DFT results

HSE06 (relaxed in HSE06) run on N_O in low-density a-InGaZnO₄ (5.24 g/cm³), in place of an O atom that had two Ga neighbors at 1.86 and 1.88 Å and one Zn neighbor at 2.04 Å (remark: a learned potential made the glass; not checked against measurements, and a related check on crystals missed; one site in one model) finished: effective correlation energy U_eff = 0.60 eV